DFT results

formula & space group & case & observed & method & result \\
\hline
orthorhombic ordered Pt2Ge0.5Si0.5 & Pmmn, No. 59 & - & - & PBE & volumetric mass density 15.53 g/cm³; mean NN distance 2.431 Å; unit-cell edge length a 4.337 Å; b-axis lattice constant 6.278 Å; cell length c 6.918 Å; average distance from the Pt site to its first coordination shell 2.864 Å \\
ScGa2Al2N5 & C2/m & - & - & PBE & volumetric mass density 5.313 g/cm³; mean NN distance 2.060 Å; unit-cell edge length a 9.902 Å; b-axis lattice constant 3.016 Å; cell length c 7.393 Å; angle between the a and c axes of the conventional cell 119.2 ° \\
cubic dimagnesium silicate (Mg2SiO4) & Fd-3m, No. 227 & +1% strain applied along the [001] axis & unstrained Mg2SiO4 (ringwoodite, Fd-3m): density = 3.563 g/cm³ & PBEsol & volumetric mass density 3.529 g/cm³; mean NN distance 1.785 Å; smallest first-neighbour distance of oxygen 1.675 Å; d_max from O to its first coordination shell 1.675 Å; average lateral strain -0.248 % \\
rhombohedral ordered MgS0.2Te0.8 & R3m, No. 160 & - & - & PBEsol & volumetric mass density 3.555 g/cm³; mean NN distance 2.678 Å; unit-cell edge length a 4.434 Å; cell length c 54.65 Å; Mg-site bond length averaged over the 4 nearest neighbours 2.725 Å \\